Calculated properties

Indium incorporated on the zinc sublattice in MgNi4Zn (F-43m) (sublattice concentration 1/4) was studied in SCAN (remark: doubtful: it includes the strain energy of another functional's geometry), where its substitution energy equals -0.19 eV. Within DFT-r2SCAN, Cs3ClBr2 (P-3m1) is found to have a lattice constant a of 5.098 Å and a lattice constant c of 12.49 Å. Within DFT-HSE06, the (001) surface plane of orthorhombic antiperovskite Ba3GeO (11.2 Å thin film) is found to have an ionization energy of 1.79 eV. Within SevenNet-l3i5+D3(BJ) (machine-learned potential), antimony(V) selenide (C2/m) is found to have a shear modulus (Hill average) of 9.60 GPa, a Young's modulus (Hill average) of 23.64 GPa and a Poisson's ratio (Hill average) of 0.231. Within optB88-vdW, a neutral Sn vacancy (next to 2 Ge and 2 Si) in SnGe6Si (Cm) (32-atom cell, from the pure elements) (remark: doubtful: it includes the strain energy of another functional's geometry) is found to have a formation energy of 2.05 eV. Within DFT-HSE06, a neutral palladium antisite on the scandium site in LaScPd2 (P4/mmm) (simulation box of 32 atoms) is found to have a density of states within about 0.4 eV of the Fermi level of 0.607 states/eV per atom. A neutral vacant manganese site (next to 4 Br and 2 S) in MnBiS2Br (C2/m) (simulation box of 30 atoms) was studied in DFT (LDA) (remark: not the ground state), where its net spin moment of the cell equals 23 μB and its largest spin moment on one atom equals 4.098 μB. Within DFT-PBEsol, MnFeB2 (Amm2) is found to have a Poisson's ratio (Hill average) of 0.242, a longitudinal speed of sound in a polycrystal of 8.778 km/s, a transverse speed of sound in a polycrystal of 5.120 km/s and an elastic Debye temperature of 848.3 K. Within DFT-r2SCAN, the (110) surface of LuCrO4 (I41/amd) (9.9 Å film) is found to have a surface energy of 0.88 J/m2. Within DFT (LDA), silicon incorporated on the germanium sublattice in Be2SnGeP4 (I-4) (sublattice concentration 1/4) is found to have a computed widest gap near the Fermi level of 0.858 eV and a computed gap between filled and empty levels of 0.858 eV. Nitrogen incorporated on the carbon sublattice (site 3 of 6) in Sn3Si5C6Ge2 (R3m) (5.56% N substitution) was studied in v2-sregTM (remark: doubtful: the cells may differ in a second way, such as a distortion that only some of them made, so their differences needn't come from the stated change), where its density of states within about 0.4 eV of the Fermi level equals 0.149 states/eV per atom. Within PBEsol+DMFT, ScRhPt2 (C2/m) is found to have a largest lasting moment of a d shell in the paramagnet of 0.113 μB, a largest instantaneous moment of a d shell of 1.213 μB and a mass enhancement of the quasiparticles of 1.072.